We ran r2SCAN on KLaSn$_2$O$_6$ (potassium lanthanum tin oxide) in P4/mmm (-2.4% uniaxial deformation along [100]) and found that its calculated energy gap is 2.41 eV.
When WV$_2$MoSe$_8$ (tungsten vanadium molybdenum selenide) in Cm is calculated with LDA, the calculated energy gap is 0.00 eV.
When Mg2Al2Te5 in P-3m1 is calculated with HSE06+D3(BJ), the calculated energy gap is 1.48 eV.
We ran HSE06 on V$_2$MoS$_6$ (vanadium molybdenum sulfide) in P$\bar{1}$ and found that its calculated energy gap is 0.00 eV.
When Mg4SeSTe2 in P1 is calculated with HSE06, the calculated energy gap is 2.76 eV.
When TiSn$_3$O$_8$ (titanium tin oxide) in Immm (+2% equibiaxial strain in (001), other strain components zero) is calculated with HSE06, the calculated energy gap is 3.40 eV.
When Li$_4$Sr$_4$Bi$_3$Sb (lithium strontium bismuth antimonide) in I4mm (+1.5% uniaxial deformation along [100], cell otherwise fixed) is calculated with HSE06, the calculated energy gap is 1.22 eV.
When Sc8AsP3Te4 in R-3m is calculated with r2SCAN, the calculated energy gap is 0.00 eV.
When Al$_3$B$_4$P$_5$As$_2$ in Imm2 is calculated with HSE06, the calculated energy gap is 0.58 eV.
When MnP-type vanadium monosulfide is calculated with SCAN+rVV10, the calculated energy gap is 0.00 eV.
When Zr2VS4Te2 in Cm is calculated with BEEF-vdW, the calculated energy gap is 0.00 eV.
We ran r2SCAN on Bi$_2$Ge$_2$O$_7$ in Fd$\bar{3}$m and found that its calculated energy gap is 2.86 eV.
When a sheet of WMo2ReS8 (+2% uniaxial strain along a shortest lattice vector) is calculated with r2SCAN+rVV10, the calculated energy gap is 0.00 eV.
We ran HSE03 on RaCrS$_2$ (radium chromium sulfide) in P4/nmm (AFM, alternating (100) planes) and found that its calculated energy gap is 1.55 eV.
We ran HSE06 on BaCa$_2$Cd intermetallic in Cmcm and found that its calculated energy gap is 0.00 eV.
When C$_2$H$_{12}$Ga$_2$N$_2$ in P2$_1$/c is calculated with HSE06+D3, the calculated energy gap is 6.07 eV.
We ran HSE12s on Fe3Co2PdNi6 in Pmm2 (remark: doubtful: the cell isn't fully relaxed) and found that its calculated energy gap is 0.00 eV.
We ran OFR2 on Al$_3$B$_5$N$_5$As$_3$ in P3m1 and found that its calculated energy gap is 0.00 eV.
We ran HSE06 on Y$_2$AuMg intermetallic in Fm$\bar{3}$m (+2% isotropic strain within the (111) plane) and found that its calculated energy gap is 0.00 eV.
We ran HSEsol+SOC on Ti$_3$GaC (titanium gallium carbide) in Pm$\bar{3}$m and found that its calculated energy gap is 0.00 eV.
We ran mBEEF on MgHf3N4 in I4/mmm (+0.75% uniaxial strain along [001]) and found that its calculated energy gap is 0.00 eV.
We ran PBEsol on Na$_2$CdGeS$_4$ in I$\bar{4}$2m and found that its calculated energy gap is 1.48 eV.
When Lu3Co2Zn in P4/mmm is calculated with HSE06, the calculated energy gap is 0.00 eV.
We ran SG4 on Zn$_4$SeTe$_2$S in Cm (-0.8% uniaxial deformation along [001]) and found that its calculated energy gap is 0.92 eV.